Formula & Case & Theory & Remark & -1/-2 CTL referenced to the VBM of amorphous Si$_3$N$_4$ [eV] \\
\hline
Si dangling bond (backed by two N and one O) with Al in place of the Si near the interface of SiO2 on Si3N4 & 0.7 Å from interface 2 on the amorphous Si$_3$N$_4$ side & HISS & one site in one model; one charge is only metastable; the glass itself may hold the carrier; the same calculation in HSE06 missed its lab check & 5.30 \\